| formula | symmetry | method | result |
|---|---|---|---|
| monoclinic CdRb2Br4 | P2_1/m | r²SCAN+rVV10 | EFG tensor eigenvalue Vzz for Cd 2.17 ×10²¹ V/m²; electric field gradient asymmetry η at the cadmium nucleus 0.62 |
| orthorhombic GaIr2YB | Cmcm | DFT (r2SCAN) | EFG tensor eigenvalue Vzz for B -2.28 ×10²¹ V/m²; electric field gradient asymmetry η at the boron nucleus 0.11; magnitude of the B quadrupole coupling constant 2.24 MHz; maximum boron nuclear quadrupole resonance (NQR) frequency 1.12 MHz |
| rhombohedral Ti3MnCu2Se8 | R-3m | DFT (r2SCAN) | EFG tensor eigenvalue Vzz for Cu 0.38 ×10²¹ V/m²; electric field gradient asymmetry η at the copper nucleus 0.00; magnitude of the Cu quadrupole coupling constant 2.00 MHz; maximum copper nuclear quadrupole resonance (NQR) frequency 0.999 MHz; EFG tensor eigenvalue Vzz for Mn -0.12 ×10²¹ V/m²; electric field gradient asymmetry η at the manganese nucleus 0.00 |
| C11H23FeN2SSi2 | P-1 | r²SCAN+rVV10 | EFG tensor eigenvalue Vzz for Fe -7.06 ×10²¹ V/m²; electric field gradient asymmetry η at the iron nucleus 0.48; EFG tensor eigenvalue Vzz for S -2.01 ×10²¹ V/m²; electric field gradient asymmetry η at the sulfur nucleus 0.48; magnitude of the S quadrupole coupling constant 3.37 MHz; maximum sulfur nuclear quadrupole resonance (NQR) frequency 1.75 MHz |
| trigonal Ag2ZrP2O8 | P-3 | DFT (r2SCAN) | EFG tensor eigenvalue Vzz for P -2.79 ×10²¹ V/m²; electric field gradient asymmetry η at the phosphorus nucleus 0.00 |
| tetragonal ZnMgCa2 | P4/mmm | DFT (r2SCAN) | EFG tensor eigenvalue Vzz for Ca 0.06 ×10²¹ V/m²; electric field gradient asymmetry η at the calcium nucleus 0.00; magnitude of the Ca quadrupole coupling constant 0.063 MHz; maximum calcium nuclear quadrupole resonance (NQR) frequency 0.013 MHz; EFG tensor eigenvalue Vzz for Mg -0.22 ×10²¹ V/m²; electric field gradient asymmetry η at the magnesium nucleus 0.00 |
| La2RhPd3In2 | P3m1 | DFT (r2SCAN) | EFG tensor eigenvalue Vzz for Rh 3.10 ×10²¹ V/m²; electric field gradient asymmetry η at the rhodium nucleus 0.00 |
| rhombohedral In2Rh3Se2 | R-3m | DFT (r2SCAN) | EFG tensor eigenvalue Vzz for Rh 1.85 ×10²¹ V/m²; electric field gradient asymmetry η at the rhodium nucleus 0.59; EFG tensor eigenvalue Vzz for Se -8.14 ×10²¹ V/m²; electric field gradient asymmetry η at the selenium nucleus 0.00 |